* TiRu2 in Cmcm: HSE06 density of states N(E) averaged over approximately E$_{F}$ ± 0.2 eV 0.707 states/eV per atom
* InGa$_{2}$N$_{2}$As in P3m1, at a pressure of 5 GPa: r2SCAN+D4 density of states N(E) averaged over approximately E$_{F}$ ± 0.2 eV 0.074 states/eV per atom
* Ti3Co2In3 in P-62m: BLYP density of states N(E) averaged over approximately E$_{F}$ ± 0.2 eV 0.561 states/eV per atom
* Sc5RuAl4 in P4/mmm: HSE06 density of states N(E) averaged over approximately E$_{F}$ ± 0.2 eV 0.296 states/eV per atom
* ScNiCuAl in F$\bar{4}$3m: SCAN density of states N(E) averaged over approximately E$_{F}$ ± 0.2 eV 0.538 states/eV per atom, average v$_{F}$ 5.074 10⁵ m/s
* Pd$_{3}$MgCu$_{2}$ in P$\bar{3}$m1: HSE06 density of states N(E) averaged over approximately E$_{F}$ ± 0.2 eV 0.276 states/eV per atom
* A15 Ti3Ir in Pm-3n: HSE06 density of states N(E) averaged over approximately E$_{F}$ ± 0.2 eV 0.817 states/eV per atom
* HfMo$_{3}$N$_{4}$ in Pm$\bar{3}$m: HSE06 density of states N(E) averaged over approximately E$_{F}$ ± 0.2 eV 0.563 states/eV per atom
* Ni$_{2}$In in Fd$\bar{3}$m: HISS density of states N(E) averaged over approximately E$_{F}$ ± 0.2 eV 0.611 states/eV per atom
* Hf2SnS3Te3 in P3m1: r²SCAN density of states N(E) averaged over approximately E$_{F}$ ± 0.2 eV 0.202 states/eV per atom
* Y5Ge in C2/m: OFR2 (remark: doubtful: the average over energy may be far from the value at the Fermi level itself, and can even change the other way) density of states N(E) averaged over approximately E$_{F}$ ± 0.2 eV 1.365 states/eV per atom
* Te in Pm-3m, at 1.5 GPa: HSE06 density of states N(E) averaged over approximately E$_{F}$ ± 0.2 eV 0.490 states/eV per atom, average v$_{F}$ 17.67 10⁵ m/s